Simulation summary

Task: estimate the r2SCAN meta-GGA result for LiSr3NbO6 [R-3c, #167].
Answer: E(VB) − E(VB−1) 0.00 eV

Task: estimate the r2SCAN meta-GGA result for TiFeRuSi [F-43m].
Answer: E(VB) − E(VB−1) 0.00 eV

Q: What does r2SCAN meta-GGA give for YAuSe2 [Ima2]?
A: The E(VB) − E(VB−1) is 0.13 eV.

Q: What does r2SCAN+rVV10 give for C15H13ClN2O2S [P-1]?
A: The E(VB) − E(VB−1) is 0.00 eV.

Task: estimate the r2SCAN+rVV10 result for CsCu2I3 [Cmcm, #63].
Answer: E(VB) − E(VB−1) 0.36 eV

Task: estimate the r2SCAN+rVV10 result for Rb3KCdCl6 [R-3c, #167].
Answer: E(VB) − E(VB−1) 0.00 eV

Q: What does r2SCAN+rVV10 give for NaIn4I5 [I4/m, #87]?
A: The E(VB) − E(VB−1) is 0.14 eV.

Task: estimate the r2SCAN+rVV10 result for Li3VS4 [P-43m, #215].
Answer: E(VB) − E(VB−1) 0.01 eV